Simulation summary

| Compound | Space group | System | Functional | Remark | Result |
|---|---|---|---|---|---|
| B2 nickel monosilicide | Pm3̄m, no. 221 | - | r2SCAN | - | near-Fermi-level density of states (DOS, window half-width ≈ 0.2 eV) 0.238 states/eV per atom; average band velocity magnitude at E_F 7.142 10⁵ m/s; total-energy difference E − E_P213 129.7 meV per atom |
| Cu2AuBi | F-43m | - | SCAN | - | near-Fermi-level density of states (DOS, window half-width ≈ 0.2 eV) 0.464 states/eV per atom; average band velocity magnitude at E_F 6.409 10⁵ m/s |
| monoclinic NbPtS₄ | P2/m, no. 10 | - | r2SCAN+D3(BJ) | - | near-Fermi-level density of states (DOS, window half-width ≈ 0.2 eV) 0.571 states/eV per atom |
| tetragonal ordered FeS₀.₇₅Te₀.₂₅ | P4mm, no. 99 | +3% biaxial strain in the (001) plane, other dimensions held | PBE+D3(BJ) | doubtful | near-Fermi-level density of states (DOS, window half-width ≈ 0.2 eV) 0.623 states/eV per atom; strain energy E_s 19.44 meV per atom; average in-plane normal stress (+ tensile, − compressive) 6.110 GPa |
| cubic perovskite barium bismuthate | - | - | r2SCAN | - | near-Fermi-level density of states (DOS, window half-width ≈ 0.2 eV) 0.153 states/eV per atom |
| cubic LaCoO3 | Pm-3m | at 5 GPa | r2SCAN | - | near-Fermi-level density of states (DOS, window half-width ≈ 0.2 eV) 0.803 states/eV per atom; electron spin polarization in an energy window around E_F -80.73 % |
| hexagonal Sc₂Ga | P6₃/mmc, no. 194 | - | LDA (VWN) | - | near-Fermi-level density of states (DOS, window half-width ≈ 0.2 eV) 1.460 states/eV per atom |
| ReMoS4 | - | sheet, on the lattice of ReMoSe4 | r2SCAN | - | near-Fermi-level density of states (DOS, window half-width ≈ 0.2 eV) 0.283 states/eV per atom; electron spin polarization in an energy window around E_F 22.00 %; max. atomic spin moment m_s 0.428 μB |
| D023 zirconium trialuminide | - | +4.5% biaxial strain in the (001) plane | r2SCAN | - | near-Fermi-level density of states (DOS, window half-width ≈ 0.2 eV) 0.304 states/eV per atom; strain energy E_s 51.95 meV per atom; average in-plane normal stress (+ tensile, − compressive) 9.784 GPa |
| cubic LiMg₂Pt | Fm3̄m, no. 225 | - | PBEsol | - | near-Fermi-level density of states (DOS, window half-width ≈ 0.2 eV) 0.365 states/eV per atom; average band velocity magnitude at E_F 8.133 10⁵ m/s; Hill-averaged shear modulus G_H 37.36 GPa; E_VRH 96.34 GPa; elastic constant C11 101.7 GPa; elastic constant C12 63.48 GPa |
| rhombohedral Ti₄WC₅ | R3̄m, no. 166 | - | PBE | - | near-Fermi-level density of states (DOS, window half-width ≈ 0.2 eV) 0.240 states/eV per atom |
| SrSnSe₂Te | - | freestanding sheet | WC | - | near-Fermi-level density of states (DOS, window half-width ≈ 0.2 eV) 0.987 states/eV per atom |
| cubic rubidium (Rb) | Im3̄m, no. 229 | - | LDA | - | near-Fermi-level density of states (DOS, window half-width ≈ 0.2 eV) 0.889 states/eV per atom; average band velocity magnitude at E_F 7.049 10⁵ m/s |
| tetragonal CaRu₂PAs | I4mm, no. 107 | - | PBE | - | near-Fermi-level density of states (DOS, window half-width ≈ 0.2 eV) 0.292 states/eV per atom |
| rock-salt germanium carbide | - | -3% biaxial strain in the (001) plane | r2SCAN | - | near-Fermi-level density of states (DOS, window half-width ≈ 0.2 eV) 0.368 states/eV per atom; average band velocity magnitude at E_F 6.877 10⁵ m/s; strain energy E_s 18.79 meV per atom; average in-plane normal stress (+ tensile, − compressive) -9.900 GPa |
| InBP2 | P3m1 | - | r2SCAN+D3(BJ) | - | near-Fermi-level density of states (DOS, window half-width ≈ 0.2 eV) 0.079 states/eV per atom |
| orthorhombic CoNbO₄ | Cmmm, no. 65 | at 5 GPa | MS2 | - | near-Fermi-level density of states (DOS, window half-width ≈ 0.2 eV) 0.092 states/eV per atom |
| SnGeSi | P3m1 | - | PBE | doubtful | near-Fermi-level density of states (DOS, window half-width ≈ 0.2 eV) 0.064 states/eV per atom |
| Hf2Zr2CN3 | R-3m | +1.5% biaxial strain in the (0001) plane | PBE | - | near-Fermi-level density of states (DOS, window half-width ≈ 0.2 eV) 0.313 states/eV per atom; strain energy E_s 7.912 meV per atom; average in-plane normal stress (+ tensile, − compressive) 6.926 GPa |
| hexagonal LaNiZn | P6̄2m, no. 189 | - | r2SCAN | - | near-Fermi-level density of states (DOS, window half-width ≈ 0.2 eV) 0.696 states/eV per atom |
| TiSTe | - | freestanding sheet | r2SCAN | doubtful | near-Fermi-level density of states (DOS, window half-width ≈ 0.2 eV) 0.282 states/eV per atom |
| monoclinic PtNi₃Ge₂Si₂ | Pm, no. 6 | - | PBEsol | - | near-Fermi-level density of states (DOS, window half-width ≈ 0.2 eV) 0.309 states/eV per atom |
| Re2Se3Te | P3m1 | on the lattice of W2Se3Te | LDA | - | near-Fermi-level density of states (DOS, window half-width ≈ 0.2 eV) 0.860 states/eV per atom; max. atomic spin moment m_s 0.000 μB |
| monoclinic AuCuSnBi | P2/m, no. 10 | - | PBEsol | - | near-Fermi-level density of states (DOS, window half-width ≈ 0.2 eV) 0.407 states/eV per atom |